DFT results

Ba2IrAuGe (P4/nmm) | HSE06 | computed band gap E_g 0.00 eV
C10H6F4O4 (P2_1/c, #14) | r2SCAN+rVV10 | computed band gap E_g 3.15 eV
C5H7ClNO4PZn (P21/c) | HSE06 | computed band gap E_g 4.81 eV
LaUSe4 (C2/m, #12) | r2SCAN+rVV10 | computed band gap E_g 1.07 eV
NiSb2F8 (C2/c, #15) | r2SCAN+U | computed band gap E_g 4.75 eV
Ba2FeMoO6 (Immm) | HSE06 | computed band gap E_g 1.11 eV
ordered PbZr0.5Ti0.5O3 (P4mm, #99) | GW (G₀W₀@r2SCAN) | computed band gap E_g 3.78 eV
RaTeF (C2/m, #12) | r2SCAN+rVV10 | computed band gap E_g 1.65 eV
Ba5Bi2O10 (Cc, #9) | HSE06 | computed band gap E_g 2.79 eV
AgAuSe (P2_1, #4) | HSE06 | computed band gap E_g 0.13 eV
Y8CuAl2 (C2/m, #12) | r²SCAN | computed band gap E_g 0.00 eV
C5H6N4OS (C2/c) | HSE06 | computed band gap E_g 3.32 eV
Zr6CBr12 (R-3, #148) | HSE06 | computed band gap E_g 0.83 eV
Am2TaVO6 (P2_1/c, #14) | HSE06 | computed band gap E_g 0.21 eV
Fr3AlF6 (Fm-3m, #225) | r²SCAN | computed band gap E_g 6.61 eV
BaSc2Te4 (Pnma) | HSE06 | computed band gap E_g 1.04 eV